Within r2SCAN, ZrGaAlSi in I4/mmm, tetragonal is found to have a ΔH_f of -0.42 eV atom⁻¹.